DFT results

* orthorhombic Pd3 Pt3 Si2 (space group Pmmm), using the Pt₃Ni₃Si₂ cell parameters: GGA-PBE nearest-neighbor distance averaged over all atoms 2.607 angstrom, mean distance between the palladium site and the 12 closest atoms 2.633 angstrom
* monoclinic Co1 Pt1 Ru2 Si4 (space group Pm): MACE-MPA-0 (machine-learned potential) lowest optical phonon frequency at Γ (imaginary shown as negative) 96.02 cm-1